DFT results

a normal Si-Si bond in the near-interface region of SiO2 on (001)-oriented Si (model 2) (0.7 Å on the Si side of interface 1, site with 1 O and 3 Si bonded neighbours) was studied in HISS (remark: one site in one model; shallow levels aren't counted), where its stable charge q for EV ≤ EF ≤ EC of Si equals 0.00 e.